DFT results

compound; space group; system; theory; remark; average change in copper 2p binding energy from its perfect-crystal value for 4 atoms 1.8 Å from the defect center (initial-state approximation) [eV]; average change in copper 2p binding energy from its perfect-crystal value for 11 atoms 3.5 Å from the defect center (initial-state approximation) [eV]
Cu2O; Pn-3m; N on O's site, charge -1; r2SCAN; such values missed their lab check, which had only other elements; -0.52; -0.59